ZrV2CN2 (P3m1), (11-20) surface, 9.1 Å film by DFT (PBEsol) => surface formation energy 2.32 J/m²
C14 YMg2 (P63/mmc), (10-10) face, 10.4 Å film by DFT (r2SCAN) (remark: doubtful: it includes the strain energy of another functional's geometry) => surface formation energy 0.99 J/m²
Sn2Si2Ge3C (Cm), (010) surface, 7.8 Å film by DFT (r2SCAN) (remark: doubtful: it includes the strain energy of another functional's geometry) => surface formation energy 0.57 J/m²
alpha-quartz silica (P3221), (0001) face, 9.1 Å film by DFT (PBE) (remark: doubtful: it includes the strain energy of another functional's geometry) => surface formation energy 2.29 J/m² [observed: SiO2 (quartz, P3121): mean surface energy 0.78 J/m² (powder)]
C40 CrSi2 (P6222), (0001) surface, 10.6 Å film by DFT (PBEsol) (remark: doubtful: it includes the strain energy of another functional's geometry) => surface formation energy 2.15 J/m²
Ag3Cl2Br (Immm), (100) face, 6.0 Å film by PET-MAD-S 1.6+D3(BJ) (machine-learned potential) => surface formation energy 0.56 J/m²
HfSiC2 (P3m1), (11-20) surface, 5.0 Å film by DFT (PBEsol) => surface formation energy 1.96 J/m²
Al2Ga2InSb5 (R3m), (11-20) face, 8.9 Å film by SevenNet-0 (machine-learned potential) => surface formation energy 0.37 J/m²
body-centered tetragonal indium, (100) face, 8.4 Å film by WC (remark: doubtful: it includes the strain energy of another functional's geometry) => surface formation energy 0.46 J/m² [observed: In (I4/mmm): mean surface energy 0.6 J/m²]
Al2PAs (R3m), (11-20) face, 7.9 Å film by WC (remark: doubtful: it includes the strain energy of another functional's geometry) => surface formation energy 0.87 J/m²
indium monoselenide (InSe) (Pnnm), (010) face, 22.2 Å film by PW91 (remark: doubtful: it includes the strain energy of another functional's geometry) => surface formation energy 0.60 J/m²
iron trigallide (FeGa3) (P42/mnm), (001) face, 9.9 Å film by DFT (PBEsol) (remark: doubtful: it includes the strain energy of another functional's geometry) => surface formation energy 1.97 J/m²
Be2HgCdS4 (P3m1), (11-20) face, 7.5 Å film by PET-OMat-S+D3(BJ) (machine-learned potential) => surface formation energy 0.27 J/m²
Mo5Nb (P2/m), (100) face, 11.0 Å film by DFT (r2SCAN) => surface formation energy 3.29 J/m²
MoSiC2 (P3m1), (11-20) face, 4.6 Å film by MACE-MPA-0 (machine-learned potential) => surface formation energy 2.12 J/m²
MoW2 (P-3m1), (10-10) face, 15.4 Å film by PET-OMAD-S (machine-learned potential) => surface formation energy 3.61 J/m²
TiNb2MoN4 (P-6m2), (11-20) surface, 4.4 Å film by PET-MAD-S 1.6 (machine-learned potential) => surface formation energy 2.77 J/m²
PtSeTe (P3m1), (11-20) surface, 7.8 Å film by DFT (r2SCAN) (remark: doubtful: it includes the strain energy of another functional's geometry) => surface formation energy 0.92 J/m²
chalcopyrite silver thiogallate, (110) face, 10.2 Å film by PET-OMat-S+D3(BJ) (machine-learned potential) => surface formation energy 0.59 J/m²
Mg3Zn2O5 (C2/m), (100) surface, 4.3 Å film by PBE+U (remark: doubtful: it includes the strain energy of another functional's geometry) => surface formation energy 2.49 J/m²
NbTiN2 (P-3m1), (10-10) surface, 10.1 Å film by DFT (r2SCAN) (remark: doubtful: it includes the strain energy of another functional's geometry) => surface formation energy 1.94 J/m²
auric oxide (Au2O3) (Fdd2), (010) face, 6.4 Å film by DFT (r2SCAN) => surface formation energy 1.40 J/m²
Ti2FeS2Se2 (C2/m), (001) face, 10.5 Å film by DFT (PBEsol) (remark: doubtful) => surface formation energy 1.37 J/m²
α-cristobalite germania, (001) face, 5.5 Å film by SevenNet-0 (machine-learned potential) => surface formation energy 1.38 J/m²